Calculations on the reaction N2H4* → 2 NH2* on Ru(10-15) precovered with 1.2 chd per nm² (1.69 nm² cell, chd: 1,3-cyclohexadiene) with RPBE//rev-vdW-DF2 (remark: not checked against measurements) yield a reaction energy (each species adsorbed separately) of -2.45 eV.
Calculations on the reaction Ir(hfac)(CO)2* + H* → Ir(CO)2* + Hhfac* on Ir(100) (Hhfac: hexafluoroacetylacetone (enol), hfac: hexafluoroacetylacetonate) with rev-vdW-DF2 (remark: this method puts whole depositions too far uphill) yield a reaction energy (each species adsorbed separately) of -0.58 eV.
Calculations on the surface reaction SiHBr3* → SiBr3* + H* over ZrSi2(021), Si-terminated, axes c < a < b with optB88-vdW//rev-vdW-DF2 (remark: not checked against measurements) yield a reaction energy (each species adsorbed separately) of -1.27 eV.
With RPBE//rev-vdW-DF2, we obtain for the reaction Ni(dmap)2* → Ni(dmap)* + dmap* on Ni/Si-terminated NiSi(010) (axes b < a < c) (dmap: 1-dimethylamino-2-propoxide) (remark: this method puts whole depositions too far uphill; may include a sideways shift of the top layer, which this method favours) a reaction energy (each species adsorbed separately) of -1.91 eV.